First-principles data

Task: estimate the transition-state theory on rev-vdW-DF2//r2SCAN+rVV10 result for the reaction O-Fe(C5H5)* + HCOOH → O-Fe(O2CH)* + CpH (co-reactant's ligand exchange; following O-H* + FeCp2 → O-Fe(C5H5)* + CpH; the grafted Fe is bonded to one O and one OH of the surface) on hydroxylated (101) surface of α-cristobalite SiO<sub>2</sub>, 4.9 OH nm⁻², all single silanols (A = 1.63 nm² per surface cell) (remark: r2SCAN+rVV10 missed its lab check on barriers; the products lie above the transition state).
Answer: log10 of the rate of crossing the barrier in s⁻¹ (from the gas at 1 Torr, per free site, 400 °C) 4.6, log10 of the rate constant of crossing the barrier in s⁻¹ (from the adsorbed state, 100 °C) 10.7, log10 of the rate constant of crossing the barrier in s⁻¹ (from the adsorbed state, 200 °C) 11.1, log10 of the rate constant of crossing the barrier in s⁻¹ (from the adsorbed state, 300 °C) 11.4 and log10 of the rate constant of crossing the barrier in s⁻¹ (from the adsorbed state, 400 °C) 11.7